First-principles data

DFT-PBEsol predicts that rhombohedral Al$_2$NP (space group R3m) has a shear modulus (Hill average) of 53.48 GPa, a Young's modulus (Hill average) of 138.7 GPa, an elastic constant C11 of 181.4 GPa, an elastic constant C12 of 66.23 GPa, an elastic constant C13 of 68.76 GPa and an elastic constant C33 of 270.4 GPa. DFT-HSE06 predicts that trigonal Rb$_2$Sb$_2$Al$_2$O$_7$ (space group P$\bar{3}$m1) has a calculated widest gap near the Fermi level of 4.665 eV and a calculated gap between filled and empty levels of 4.665 eV. DFT-r2SCAN gives a (100) slab of tetragonal CaRuRhAs$_2$ (space group I$\bar{4}$m2) (6.1 Å slab) a mean distance to the nearest neighbour of 2.538 Å, a distance between the film's outermost nuclei of 4.331 Å and a shortest distance between two atoms of 2.364 Å. DFT-r2SCAN predicts that monoclinic Mg$_5$Pd$_6$Sn (space group P2/m) has a calculated band gap of 0.00 eV. BEEF-vdW predicts that a (110) slab of orthorhombic MgCu$_2$SiS$_2$Se$_2$ (space group Fmm2) (8.3 Å slab) has an electron affinity of 4.74 eV. DFT-r2SCAN gives Nb$_\text{Au}$ in A15 Ta$_3$Au (dopant: Nb, 25%) a density of states within about 0.4 eV of the Fermi level of 0.806 states/eV per atom. r2SCAN+D3(BJ) predicts that Sb$_\text{N}$ (site 6 of 8) in orthorhombic YScN$_2$ (space group Pmm2) (sublattice concentration 1/16) (remark: doubtful: it includes the strain energy of another functional's geometry) has a substitution energy of 7.92 eV. PET-OMAD-S (machine-learned potential) predicts that P$_\text{Se}$ (site 3 of 3) in monoclinic CdZn$_2$Se$_3$ (space group Cc) (sublattice concentration 1/18) has a substitution energy of 1.57 eV.